Computed values

crystal, system, functional, remark, result
a-HfO2 slab with 6.7 surface OH per nm², "reaction O-[C3H9Si]* + MoO2Cl2 → O-MoOCl2(O[C3H9Si])* at a full inhibitor layer of (dimethylamino)trimethylsilane (bound by SiMe3(NMe2) + H* → SiC3H9* + C2H7N; 2.5 per nm²), 1.19 nm² cell, gas at 10 Pa", transition-state theory on rev-vdW-DF2//r2SCAN+rVV10, "not checked against measurements; an unconfirmed saddle; one patch of a glass that a learned potential made; the product can fall back, so it assumes a further step that takes 1 s; with estimated vibrations", "log10(r_net / s⁻¹) per site at 250 °C, competing reactions neglected -6.6; log10(r_net / s⁻¹) per site at 400 °C, competing reactions neglected -7.9; log10(r_net / s⁻¹) per site at 550 °C, competing reactions neglected -9.0"
a-SiO2 slab with 4.1 surface OH per nm², "reaction O-H* + Ru(EtCp)2 → O-Ru(EtCp)* + EtCpH (Ru(EtCp)2 = bis(ethylcyclopentadienyl)ruthenium) at a full inhibitor layer of butylphosphonic acid (bound by BuPO3H2 + OH* → PC4H10O3* + H2O; 3.4 per nm²), 1.45 nm² cell, gas at 10 Pa", transition-state theory on r2SCAN+rVV10, "not checked against measurements; from a constrained structure, not a true saddle; one patch of a glass that a learned potential made; the final products' energy is unknown; the slab has a lower form; with estimated vibrations", "log10(r_net / s⁻¹) per site at 150 °C, competing reactions neglected -87.4; log10(r_net / s⁻¹) per site at 250 °C, competing reactions neglected -71.3; log10(r_net / s⁻¹) per site at 350 °C, competing reactions neglected -60.4"
clean Mo(110), "reaction Ru(dmpd)2 → C14H21Ru* + H* (by C-H scission; Ru(dmpd)2 = bis(2,4-dimethylpentadienyl)ruthenium), 1.12 nm² cell, gas at 10 Pa", transition-state theory on rev-vdW-DF2//r2SCAN+rVV10, this method missed its lab check on sticking probabilities; the adsorbed molecule has a nearly broken bond, "log10(r_net / s⁻¹) per site at 150 °C, competing reactions neglected 4.2; log10(r_net / s⁻¹) per site at 250 °C, competing reactions neglected 4.1; log10(r_net / s⁻¹) per site at 350 °C, competing reactions neglected 4.1; log10(r_net / s⁻¹) per site at 450 °C, competing reactions neglected 4.1"
a-Al2O3 slab with 7.2 surface OH per nm², "reaction O-H* + Ru(dmbd)(CO)3 → O-Ru(CO)3(dmbd·H)* (Ru(dmbd)(CO)3 = tricarbonyl(2,3-dimethylbutadiene)ruthenium), 1.11 nm² cell, gas at 10 Pa", transition-state theory on ωB97M-V//r2SCAN+rVV10, "r2SCAN+rVV10 missed its lab check on sticking probabilities; a lower path may exist; one patch of a glass that a learned potential made; the product can fall back, so it assumes a further step that takes 1 s; the slab has a lower form; with estimated vibrations", "log10(r_net / s⁻¹) per site at 150 °C, competing reactions neglected -12.2; log10(r_net / s⁻¹) per site at 250 °C, competing reactions neglected -12.7; log10(r_net / s⁻¹) per site at 350 °C, competing reactions neglected -13.0; log10(r_net / s⁻¹) per site at 450 °C, competing reactions neglected -13.2"
clean Ru(0001), "reaction Ru(tmm)(CO)3 → Ru(tmm)(CO)2* + CO* (Ru(tmm)(CO)3 = tricarbonyl(trimethylenemethane)ruthenium) at a full inhibitor layer of ethanethiol (bound by EtSH → C2H5S* + ½ H2; 6.3 per nm²), 1.57 nm² cell, gas at 10 Pa", transition-state theory on r2SCAN+rVV10, "not checked against measurements; a higher saddle may lie on the way; a spectator ligand has slipped on or left its metal; an unconfirmed saddle; the inhibitors move aside, over an unknown barrier; the product can fall back, so it assumes a further step that takes 1 s; with estimated vibrations", "log10(r_net / s⁻¹) per site at 150 °C, competing reactions neglected -37.2; log10(r_net / s⁻¹) per site at 250 °C, competing reactions neglected -32.9; log10(r_net / s⁻¹) per site at 350 °C, competing reactions neglected -29.9"
a-TiO2 slab with 4.1 surface OH per nm², "reaction O-H* + Ru(EtCp)2 → O-Ru(EtCp)* + EtCpH (Ru(EtCp)2 = bis(ethylcyclopentadienyl)ruthenium) at a full inhibitor layer of acetylacetone (enol) (bound by Hacac + OH* → C5H7O2* + H2O; 2.0 per nm²), less one molecule per cell,, 1.46 nm² cell, gas at 10 Pa", transition-state theory on ωB97M-V//r2SCAN+rVV10, not checked against measurements; one patch of a glass that a learned potential made; with estimated vibrations, "log10(r_net / s⁻¹) per site at 150 °C, competing reactions neglected -24.1; log10(r_net / s⁻¹) per site at 250 °C, competing reactions neglected -19.8; log10(r_net / s⁻¹) per site at 350 °C, competing reactions neglected -16.9"
a-Si3N4 surface bearing 4.3 NH2 groups and 4.3 NH groups per nm², "reaction [CHO2]* + MoCl5 → Cl* + [CHO2]MoCl4 at a full inhibitor layer of HCOOH (bound by HCOOH + NH2* → CHO2* + NH3; 4.3 per nm²), 1.16 nm² cell, gas at 10 Pa", transition-state theory on r2SCAN+rVV10, not checked against measurements; its edge-sharing tetrahedra may be unusually reactive; one patch of a glass that a learned potential made; the slab has a lower form; with estimated vibrations, "log10(r_net / s⁻¹) per site at 250 °C, competing reactions neglected -11.9; log10(r_net / s⁻¹) per site at 400 °C, competing reactions neglected -9.4; log10(r_net / s⁻¹) per site at 550 °C, competing reactions neglected -7.8"
clean W(110), "reaction Mo(CO)6 → Mo(CO)5* + CO* at a full inhibitor layer of 1,2,4-triazole (bound by triazole → C2H3N3*; 2.7 per nm²), 1.48 nm² cell, gas at 10 Pa", transition-state theory on r2SCAN+rVV10, "not checked against measurements; an unconfirmed saddle; the product can fall back, so it assumes a further step that takes 1 s; with estimated vibrations", "log10(r_net / s⁻¹) per site at 150 °C, competing reactions neglected 4.2; log10(r_net / s⁻¹) per site at 250 °C, competing reactions neglected 1.4; log10(r_net / s⁻¹) per site at 350 °C, competing reactions neglected -1.3"
bare Cu(111), "reaction HfCp(NMe2)3 → C11H22HfN3* + H* (by C-H scission; HfCp(NMe2)3 = (cyclopentadienyl)tris(dimethylamido)hafnium) at a full inhibitor layer of benzenethiol (bound by PhSH → C6H5S* + ½ H2; 5.4 per nm²), less one molecule per cell,, 1.48 nm² cell, gas at 10 Pa", transition-state theory on optB88-vdW//r2SCAN+rVV10, "not checked against measurements; a higher saddle may lie on the way; a product has no bond to the surface, and might desorb; a surface atom is drawn up, over an unknown barrier; an unconfirmed saddle; with estimated vibrations", "log10(r_net / s⁻¹) per site at 150 °C, competing reactions neglected -24.2; log10(r_net / s⁻¹) per site at 250 °C, competing reactions neglected -20.1; log10(r_net / s⁻¹) per site at 350 °C, competing reactions neglected -17.3"
a-Ta2O5 slab with 4.7 surface OH per nm², "reaction Hf(NMe2)4 → HfC8H24N4(H2)* (in which the surface's O-H bond parts, with what it took from the surface in brackets; Hf(NMe2)4 = tetrakis(dimethylamido)hafnium) at a full inhibitor layer of trimethoxy(propyl)silane (bound by Si(nPr)(OMe)3 + H* → SiC5H13O2* + CH4O; 1.6 per nm²), less one molecule per cell,, 1.27 nm² cell, gas at 10 Pa", transition-state theory on ωB97M-V//r2SCAN+rVV10, "not checked against measurements; one patch of a glass that a learned potential made; the product can fall back, so it assumes a further step that takes 1 s; the slab has a lower form; with estimated vibrations", "log10(r_net / s⁻¹) per site at 150 °C, competing reactions neglected 1.9; log10(r_net / s⁻¹) per site at 250 °C, competing reactions neglected -2.3; log10(r_net / s⁻¹) per site at 350 °C, competing reactions neglected -5.1"
a-MoO3 with 4.1 OH/nm² (Mo native oxide model), "reaction O-H* + Ru(tmm)(CO)3 → O-Ru(CO)3(tmm·H)* (Ru(tmm)(CO)3 = tricarbonyl(trimethylenemethane)ruthenium) at a full inhibitor layer of acetic acid (bound by AcOH + OH* → C2H3O2* + H2O; 4.1 per nm²), less one molecule per cell,, 1.46 nm² cell, gas at 10 Pa", transition-state theory on rev-vdW-DF2//r2SCAN+rVV10, "not checked against measurements; a structure isn't fully relaxed; from a constrained structure, not a true saddle; one patch of a glass that a learned potential made; the product can fall back, so it assumes a further step that takes 1 s; the reference layer relaxed to a lower form; with estimated vibrations", "log10(r_net / s⁻¹) per site at 150 °C, competing reactions neglected -9.2; log10(r_net / s⁻¹) per site at 250 °C, competing reactions neglected -10.0; log10(r_net / s⁻¹) per site at 350 °C, competing reactions neglected -10.6"
pristine (100) surface of TiN, "reaction Ru(PhEt)(Et-chd) → Ru(PhEt)* + Et-chd* (Ru(PhEt)(Et-chd) = (1-ethyl-1,4-cyclohexadiene)(ethylbenzene)ruthenium), 1.16 nm² cell, gas at 10 Pa", transition-state theory on r2SCAN+rVV10, "this method missed its lab check on sticking probabilities; a by-product's leaving isn't counted; a lower path may exist; a lower, reacted state exists; crowded by its periodic images; other bonds change too; the saddle may be that of another motion", "log10(r_net / s⁻¹) per site at 150 °C, competing reactions neglected -3.4; log10(r_net / s⁻¹) per site at 250 °C, competing reactions neglected -2.8; log10(r_net / s⁻¹) per site at 350 °C, competing reactions neglected -2.5; log10(r_net / s⁻¹) per site at 450 °C, competing reactions neglected -2.3"
clean Pt(111), "reaction MoCl5 → MoCl4* + Cl* at a full inhibitor layer of (dimethylamino)trimethylsilane (bound by SiMe3(NMe2) → SiC5H14N* + ½ H2; 1.8 per nm²), less one molecule per cell,, 1.67 nm² cell, gas at 10 Pa", transition-state theory on optB88-vdW//r2SCAN+rVV10, "not checked against measurements; an unconfirmed saddle; its electronic state is in doubt; the product can fall back, so it assumes a further step that takes 1 s; with estimated vibrations", "log10(r_net / s⁻¹) per site at 250 °C, competing reactions neglected 0.7; log10(r_net / s⁻¹) per site at 400 °C, competing reactions neglected 0.7; log10(r_net / s⁻¹) per site at 550 °C, competing reactions neglected 0.7"
"hydroxylated monoclinic ZrO2(-111), with 4.5 bridging OH per nm², carrying the product of Mo(CO)6 → Mo(CO)5* + CO", "reaction Mo(CO)5* + H2 → Mo(CO)4(H2)* + CO, 1.33 nm² cell, gas at 10 Pa", transition-state theory on HSE06-D3(BJ)//r2SCAN+rVV10, not checked against measurements; the ligand could probably leave far faster unaided, "log10(r_net / s⁻¹) per site at 150 °C, competing reactions neglected -6.6; log10(r_net / s⁻¹) per site at 250 °C, competing reactions neglected -4.4; log10(r_net / s⁻¹) per site at 350 °C, competing reactions neglected -3.0; log10(r_net / s⁻¹) per site at 450 °C, competing reactions neglected -1.9"